Formula	Space group	System	Method	Remark	Result
Hf4C3N	Cmmm	-	PBEsol	-	density of states within about 0.2 eV of the Fermi level 0.170 states/eV per atom; shear modulus (Hill average) 204.1 GPa; Young's modulus (Hill average) 484.6 GPa; Poisson's ratio (Hill average) 0.188; longitudinal speed of sound in a polycrystal 6.346 km/s; transverse speed of sound in a polycrystal 3.936 km/s
ordered Hg0.25Zn0.75Se0.25Te0.75	Pmm2, no. 25	-	LDA	-	electron effective mass 0.05 electron masses
Mn2HgSeTe2	Cm, no. 8	-	MACE-MPA-0 (machine-learned potential)	not the ground state; without LO-TO splitting	highest zone-center phonon 191 cm⁻¹
RbNaTeBr4Cl2	C2	-	LDA	-	formation energy -1.28 eV per atom
ordered Mg0.5Cd0.5Se0.5S0.5	I41md, no. 109	-	vdW-DF2	doubtful: the gap is so narrow that the bands may be inverted	electron effective mass 0.23 electron masses
BaLaZn4 intermetallic	P6/mmm, no. 191	-	SG4	-	computed band gap 0.00 eV
MgBeCu2F8 (magnesium beryllium copper fluoride)	P-1, no. 2	-	MS2	doubtful: it includes the strain energy of another functional's geometry	formation energy -2.41 eV per atom
BAlAs2	Pmm2	+3% biaxial strain in the (001) plane	HSE06	-	volume 18.5 Å³ per atom
dipotassium diselenide (KSe)	P-6m2, no. 187	-	PBEsol+D3(BJ)	-	volume 30.6 Å³ per atom
Cs2NaInH6 (cesium sodium indium hydride)	Fm-3m, no. 225	under 4.5 GPa pressure	GW (G0W0@HSE06)	-	computed smallest direct gap 4.162 eV
ScBiS3 (scandium bismuth sulfide)	R3c, no. 161	-	PBEsol	-	elastic constant C13 49.66 GPa; elastic constant C33 82.06 GPa; elastic constant C44 31.00 GPa; Poisson's ratio (Hill average) 0.334; longitudinal speed of sound in a polycrystal 4.480 km/s; transverse speed of sound in a polycrystal 2.239 km/s
CoPdAg2In intermetallic	P3m1, no. 156	-	AM05	-	magnetic moment 0.37 μB per atom